With MACE-MPA-0 (machine-learned potential), we obtain for ZnPbTe₂ (R3m, No. 160) a lowest zone-center optical phonon frequency (negative if imaginary) of 15.53 1/cm.

Experiment gives unstrained AlN (wurtzite, P63mc) a band gap of 6.28 eV (300 K). Calculations on wurtzite AlN (P63mc) (-1% uniaxial strain along [11-20]) with GW (G0W0 from PBE) yield a computed direct gap Eg,dir of 5.578 eV.